Calculated properties

According to DFT (r2SCAN), an O atom (bonded to 2 Ga and 1 Zn; 3.63 Å from the defect) at an O vacancy holding two H (charge 0; as two H on metals; the missing O was bonded to 2 In, 1 Ga and 1 Zn; nearest metals In at 2.0 Å, Ga at 2.3 Å, Zn at 2.6 Å, In at 2.6 Å and Zn at 3.5 Å) in amorphous InGaZnO4 with a low mass density of 4.75 g cm⁻³ (remark: such values missed their lab check; a learned potential made the glass; includes a lasting rearrangement of the glass) has a ¹⁷O quadrupolar coupling constant C_Q of 5.20 MHz and a ηQ of 0.77. According to DFT (r2SCAN), an O atom (bonded to 3 In; 3.04 Å from the defect) at interstitial H (charge -1; as H on metal; nearest metals In at 1.8 Å, Zn at 2.7 Å, In at 2.9 Å, In at 3.3 Å and Ga at 3.3 Å) in a-In–Ga–Zn–O with cation ratio In:Ga:Zn = 10:1:1 (remark: such values missed their lab check; a learned potential made the glass; the structure isn't a minimum in HSE06; usually not the lowest form at this charge) has a ¹⁷O quadrupolar coupling constant C_Q of 4.89 MHz and a ηQ of 0.64. At the r2SCAN with semicore states level, an O atom (bonded to 4 In at 2.12 to 2.36 Å) in amorphous In-Ga-Zn oxide (In:Ga:Zn = 3:1:1) (defect-free, quenched sample 5) (remark: such values missed their lab check; a learned potential made the glass) shows a ¹⁷O quadrupolar coupling constant C_Q of 3.27 MHz. At the HSE06 on r2SCAN geometries level, an O atom (bonded to 1 In and 2 Ga; 2.81 Å from the defect) at an O vacancy (charge 0; the missing O was bonded to 2 Ga and 1 Zn; nearest metals Zn at 1.6 Å, Ga at 1.7 Å, Ga at 2.3 Å, Ga at 2.8 Å and Zn at 3.7 Å) in amorphous In-Ga-Zn oxide (In:Ga:Zn = 1:2:1) (remark: such values missed their lab check; a learned potential made the glass) shows a ¹⁷O quadrupolar coupling constant C_Q of 6.52 MHz. According to HSE06 on r2SCAN geometries, an O atom (of a hydroxyl; neighbours In at 2.12 Å (which has 5 O), In at 2.14 Å (5 O), In at 2.63 Å (6 O); H at 0.991 Å; 0.99 Å from the defect) at interstitial H (charge +1; as a hydroxyl; nearest metals Ga at 2.6 Å, In at 2.7 Å, In at 2.8 Å, In at 2.9 Å and Zn at 3.3 Å) in a-In–Ga–Zn–O with cation ratio In:Ga:Zn = 5:1:6 (remark: such values missed their lab check; a learned potential made the glass; the sign means little, as η is near 1) has a ¹⁷O quadrupolar coupling constant C_Q of -5.67 MHz and a ηQ of 0.94. At the LAK on r2SCAN geometries level, an O atom (bonded to 3 Zn; 3.77 Å from the defect) at an O vacancy (charge 0; the missing O was bonded to 1 Ga and 3 Zn; nearest metals Ga at 1.6 Å, Zn at 1.6 Å, Zn at 2.1 Å, Zn at 2.4 Å and Ga at 3.4 Å) in a-In–Ga–Zn–O with cation ratio In:Ga:Zn = 1:3:6 (remark: such values missed their lab check; a learned potential made the glass) shows a ¹⁷O quadrupolar coupling constant C_Q of 2.12 MHz. According to LAK on r2SCAN geometries, an O atom (bonded to 1 Ga and 3 Zn at 1.85 to 2.12 Å) in amorphous Ga-Zn-O with Ga:Zn = 1:1 (no defects, quench #7) (remark: such values missed their lab check; a learned potential made the glass) has a ¹⁷O quadrupolar coupling constant C_Q of 2.91 MHz. At the DFT (r2SCAN) level, an O atom (bonded to 3 In; to 4 In without the defect; 3.12 Å from the defect) at interstitial H (charge -1; as a hydroxyl; nearest metals Ga at 2.5 Å, In at 2.7 Å, Ga at 3.1 Å, In at 3.2 Å and Ga at 3.2 Å) in amorphous In-Ga-O with In:Ga = 1:2 (remark: such values missed their lab check; a learned potential made the glass; the structure isn't a minimum in HSE06; metals trap two of the electrons, and in HSE06 such forms are almost never as stable as charge +1; includes a lasting rearrangement of the glass) shows a ¹⁷O quadrupolar coupling constant C_Q of 5.25 MHz and a ηQ of 0.18. At the HSE06 on r2SCAN geometries level, an O atom (bonded to 1 Ga and 3 Zn; 3.96 Å from the defect) at an O vacancy (charge +2; the missing O was bonded to 4 Zn; nearest metals Zn at 2.1 Å, Zn at 2.6 Å, Zn at 2.7 Å, Zn at 2.8 Å and Zn at 3.4 Å) in amorphous Ga-Zn oxide (Ga:Zn = 1:5) (remark: such values missed their lab check; a learned potential made the glass) shows a ¹⁷O quadrupolar coupling constant C_Q of 2.65 MHz. According to HSE06 on r2SCAN geometries, an O atom (bonded to 4 Zn; 3.74 Å from the defect) at interstitial H (charge -1; as a hydroxyl; nearest metals Zn at 2.5 Å, Zn at 2.6 Å, Zn at 2.6 Å, Zn at 2.7 Å and In at 2.7 Å) in amorphous In-Zn-O with In:Zn = 1:5 (remark: such values missed their lab check; a learned potential made the glass; it may ionize in a larger cell; metals trap two of the electrons, and in HSE06 such forms are almost never as stable as charge +1; includes a lasting rearrangement of the glass) has a ¹⁷O quadrupolar coupling constant C_Q of -2.14 MHz. According to r2SCAN with semicore states, an O atom (bonded to 1 In and 2 Ga at 1.90 to 2.18 Å) in amorphous In-Ga-Zn oxide (In:Ga:Zn = 1:4:1) (defect-free, quenched sample 5) (remark: such values missed their lab check; a learned potential made the glass) has a ¹⁷O quadrupolar coupling constant C_Q of 4.41 MHz. At the LAK on r2SCAN geometries level, an O atom (of a hydroxyl; neighbours Ga at 1.89 Å (which has 4 O), Ga at 1.89 Å (3 O); H at 0.973 Å; 0.97 Å from the defect) at an O vacancy holding two H (charge +2; as one H on metal and a hydroxyl; the missing O was bonded to 3 Ga; nearest metals Ga at 1.8 Å, Ga at 2.0 Å, Ga at 2.2 Å, Ga at 3.1 Å and Zn at 3.6 Å) in amorphous Ga-Zn oxide (Ga:Zn = 5:1) (remark: such values missed their lab check; a learned potential made the glass) shows a ¹⁷O quadrupolar coupling constant C_Q of 7.86 MHz and a ηQ of 0.64. At the HSE06 on r2SCAN geometries level, an O atom (of a hydroxyl; neighbours In at 2.29 Å (which has 6 O), In at 2.38 Å (5 O), In at 2.41 Å (6 O); H at 0.983 Å; 0.98 Å from the defect) at interstitial H (charge -1; as a hydroxyl; nearest metals Ga at 2.3 Å, In at 2.8 Å, In at 2.8 Å, In at 2.9 Å and Ga at 2.9 Å) in amorphous In-Ga-Zn oxide (In:Ga:Zn = 2:3:1) (remark: such values missed their lab check; a learned potential made the glass; metals trap two of the electrons, and in HSE06 such forms are almost never as stable as charge +1; includes a lasting rearrangement of the glass) shows a ¹⁷O quadrupolar coupling constant C_Q of -5.42 MHz and a ηQ of 0.45. According to r2SCAN with semicore states, an O atom (bonded to 2 In and 2 Ga at 1.93 to 2.20 Å) in amorphous In-Ga oxide (In:Ga = 2:1) (defect-free, quenched sample 5) (remark: such values missed their lab check; a learned potential made the glass) has a ¹⁷O quadrupolar coupling constant C_Q of 1.34 MHz. At the HSE06 on r2SCAN geometries level, an O atom (bonded to 2 Ga and 1 Zn; 3.08 Å from the defect) at an O vacancy (charge +2; the missing O was bonded to 3 Ga; nearest metals Ga at 2.0 Å, Ga at 2.5 Å, Ga at 3.1 Å, Ga at 3.5 Å and Ga at 3.5 Å) in amorphous Ga-Zn-O with Ga:Zn = 2:1 (remark: such values missed their lab check; a learned potential made the glass) shows a ¹⁷O quadrupolar coupling constant C_Q of 6.22 MHz. At the DFT (r2SCAN) level, an O atom (bonded to 2 In and 1 Ga; 2.57 Å from the defect) (the higher in coupling of 2 such) at interstitial H (charge +1; as a hydroxyl; nearest metals In at 2.7 Å, In at 2.7 Å, In at 2.8 Å, Ga at 3.1 Å and In at 3.5 Å) in amorphous In-Ga-O with In:Ga = 3:1 (remark: such values missed their lab check; a learned potential made the glass) shows a ¹⁷O quadrupolar coupling constant C_Q of 6.22 MHz and a ηQ of 0.32. At the DFT (r2SCAN) level, an O atom (bonded to 2 Ga and 1 Zn; 3.50 Å from the defect) at interstitial H (charge +1; as a hydroxyl; nearest metals Ga at 2.4 Å, Zn at 2.6 Å, In at 3.0 Å, Ga at 3.1 Å and Zn at 3.3 Å) in a-In–Ga–Zn–O with cation ratio In:Ga:Zn = 1:3:2 (remark: such values missed their lab check; a learned potential made the glass) shows a ¹⁷O quadrupolar coupling constant C_Q of 5.24 MHz and a ηQ of 0.09. At the LAK on r2SCAN geometries level, an O atom (bonded to 1 In and 3 Ga; 2.42 Å from the defect) at interstitial H (charge -1; as H on metal; nearest metals In at 1.8 Å, Ga at 2.0 Å, Zn at 2.0 Å, Ga at 2.8 Å and Ga at 3.1 Å) in a-In–Ga–Zn–O with cation ratio In:Ga:Zn = 3:2:1 (remark: such values missed their lab check; a learned potential made the glass; usually not the lowest form at this charge) shows a ¹⁷O quadrupolar coupling constant C_Q of 4.75 MHz. According to LAK on r2SCAN geometries, an O atom (bonded to 1 In and 2 Ga; 2.60 Å from the defect) at interstitial H (charge -1; as H on metal; nearest metals In at 1.8 Å, In at 2.0 Å, Ga at 2.8 Å, Ga at 2.8 Å and In at 3.2 Å) in amorphous In-Ga oxide (In:Ga = 1:5) (remark: such values missed their lab check; a learned potential made the glass; usually not the lowest form at this charge; includes a lasting rearrangement of the glass) has a ¹⁷O quadrupolar coupling constant C_Q of 4.48 MHz. According to HSE06 on r2SCAN geometries, an O atom (bonded to 3 Ga; 3.12 Å from the defect) (the higher in coupling of 2 such) at an O vacancy (charge +2; the missing O was bonded to 3 Ga; nearest metals Ga at 1.7 Å, Ga at 2.0 Å, Ga at 2.8 Å, Ga at 3.3 Å and Ga at 3.3 Å) in Ga2O3 (amorphous) (remark: such values missed their lab check; a learned potential made the glass; includes a lasting rearrangement of the glass) has a ¹⁷O quadrupolar coupling constant C_Q of 6.44 MHz. According to HSE06 on r2SCAN geometries, an O atom (bonded to 1 In, 1 Ga and 2 Zn; 3.60 Å from the defect) at an O vacancy holding one H (charge -1; as H on metal; the missing O was bonded to 2 In and 1 Ga; nearest metals Ga at 1.6 Å, In at 1.6 Å, In at 2.8 Å, Ga at 3.2 Å and Zn at 3.5 Å) in a-In–Ga–Zn–O with cation ratio In:Ga:Zn = 2:1:2 (remark: such values missed their lab check; a learned potential made the glass; it may ionize in a larger cell; metals trap two of the electrons, and in HSE06 such forms are almost never as stable as charge +1; the sign means little, as η is near 1) has a ¹⁷O quadrupolar coupling constant C_Q of 1.88 MHz. At the r2SCAN with semicore states level, an O atom (bonded to 4 Zn at 1.88 to 2.02 Å) in a-In–Ga–Zn–O with cation ratio In:Ga:Zn = 1:1:4 (no defects, quench #6) (remark: such values missed their lab check; a learned potential made the glass) shows a ¹⁷O quadrupolar coupling constant C_Q of 2.58 MHz. At the DFT (r2SCAN) level, an O atom (bonded to 1 In and 3 Zn; to 2 In and 2 Zn without the defect; 1.88 Å from the defect) at an O vacancy holding one H (charge +1; as H on metal; the missing O was bonded to 3 In and 2 Zn; nearest metals Zn at 1.9 Å, In at 2.1 Å, In at 2.5 Å, In at 2.7 Å and Zn at 2.7 Å) in amorphous In-Zn-O with In:Zn = 1:2 (remark: such values missed their lab check; a learned potential made the glass) shows a ¹⁷O quadrupolar coupling constant C_Q of 2.79 MHz and a ηQ of 0.75. At the HSE06 on r2SCAN geometries level, an O atom (bonded to 1 In and 2 Ga; to 2 In and 2 Ga without the defect; 3.07 Å from the defect) at interstitial H (charge -1; as H on metal; nearest metals Ga at 1.5 Å, In at 2.3 Å, Ga at 3.2 Å, In at 3.3 Å and Ga at 3.3 Å) in amorphous In-Ga-O with In:Ga = 1:1 (remark: such values missed their lab check; a learned potential made the glass; usually not the lowest form at this charge) shows a ¹⁷O quadrupolar coupling constant C_Q of 3.35 MHz. According to LAK on r2SCAN geometries, an O atom (bonded to 2 In and 2 Zn at 2.03 to 2.15 Å) in a-In–Ga–Zn–O with cation ratio In:Ga:Zn = 2:1:3 (no defects, quench #5) (remark: such values missed their lab check; a learned potential made the glass) has a ¹⁷O quadrupolar coupling constant C_Q of 2.02 MHz. At the r2SCAN with semicore states level, an O atom (bonded to 3 In at 2.07 to 2.23 Å) in a-In–Ga–Zn–O with cation ratio In:Ga:Zn = 4:1:1 (no defects, quench #6) (remark: such values missed their lab check; a learned potential made the glass) shows a ¹⁷O quadrupolar coupling constant C_Q of 4.08 MHz. According to r2SCAN with semicore states, an O atom (bonded to 3 In and 1 Zn at 2.11 to 2.17 Å) in amorphous In-Zn-O with In:Zn = 2:1 (no defects, quench #7) (remark: such values missed their lab check; a learned potential made the glass) has a ¹⁷O quadrupolar coupling constant C_Q of 2.23 MHz. According to LAK on r2SCAN geometries, an O atom (bonded to 3 In; 3.19 Å from the defect) at an O vacancy holding two H (charge +2; as one H on metal and a hydroxyl; the missing O was bonded to 4 In; nearest metals In at 2.1 Å, In at 2.1 Å, In at 2.4 Å, In at 2.6 Å and In at 3.5 Å) in amorphous In2O3 (remark: such values missed their lab check; a learned potential made the glass) has a ¹⁷O quadrupolar coupling constant C_Q of 5.51 MHz. At the DFT (r2SCAN) level, an O atom (bonded to 4 In; 3.11 Å from the defect) at interstitial H (charge +1; as a hydroxyl; nearest metals Zn at 2.4 Å, In at 2.6 Å, Zn at 2.7 Å, In at 2.7 Å and In at 2.8 Å) in amorphous In-Zn-O with In:Zn = 5:1 (remark: such values missed their lab check; a learned potential made the glass) shows a ¹⁷O quadrupolar coupling constant C_Q of 3.60 MHz and a ηQ of 0.40. According to DFT (r2SCAN), an O atom (bonded to 3 Zn; 2.95 Å from the defect) at an O vacancy holding one H (charge +1; as H on metal; the missing O was bonded to 1 Ga and 3 Zn; nearest metals Zn at 1.7 Å, Zn at 2.3 Å, Zn at 2.5 Å, Zn at 2.6 Å and Ga at 3.3 Å) in amorphous Ga-Zn oxide (Ga:Zn = 1:2) (remark: such values missed their lab check; a learned potential made the glass; includes a lasting rearrangement of the glass) has a ¹⁷O quadrupolar coupling constant C_Q of 5.38 MHz and a ηQ of 0.27. According to DFT (r2SCAN), an O atom (bonded to 2 In and 1 Ga; 3.04 Å from the defect) at an O vacancy holding one H (charge -1; as H on metal; the missing O was bonded to 1 In, 2 Ga and 1 Zn; nearest metals Ga at 1.6 Å, Ga at 1.6 Å, Zn at 2.1 Å, In at 2.1 Å and In at 3.7 Å) in a-In–Ga–Zn–O with cation ratio In:Ga:Zn = 2:1:1 (remark: such values missed their lab check; a learned potential made the glass; it may ionize in a larger cell; metals trap two of the electrons, and in HSE06 such forms are almost never as stable as charge +1) has a ¹⁷O quadrupolar coupling constant C_Q of 4.08 MHz and a ηQ of 0.30.